Simulation summary

compound & functional & shortest bond from adsorbate Rh to surface Rh [Å] & shortest bond from adsorbate C to surface Rh [Å] & longest Rh-C bond length within the adsorbate [Å] & longest C-C bond length within the adsorbate [Å] \\
\hline
[Rh(cyclo-CCHCHCHCH)(C$_2$H$_4$)$_2$] adsorbed on the (111) surface of rhodium & rev-vdW-DF2 & 2.63 & 2.05 & 2.20 & 1.49 \\